{"compound": "PbCdSnTeSe2", "space_group": "Cm", "method": "PBEsol", "average distance between Te and its 6 nearest neighbours [Å]": 3.078, "average distance between Se and its 6 nearest neighbours [Å]": 2.982}
{"compound": "Pb4TeS2Se", "space_group": "Pmmm", "method": "r2SCAN", "average distance between Te and its 6 nearest neighbours [Å]": 3.145}
{"compound": "PbCdSnTe3", "space_group": "Cm", "method": "PBEsol", "average distance between Te and its 6 nearest neighbours [Å]": 3.125}
{"compound": "Sn2Ge3Se2TeS2", "space_group": "Cm", "method": "PBEsol", "average distance between Te and its 6 nearest neighbours [Å]": 2.989, "average distance between S and its 6 nearest neighbours [Å]": 2.904}
{"compound": "Sn2Ge2TeSe3", "space_group": "Cm", "method": "r2SCAN", "average distance between Te and its 6 nearest neighbours [Å]": 3.106, "average distance between Se and its 6 nearest neighbours [Å]": 3.001}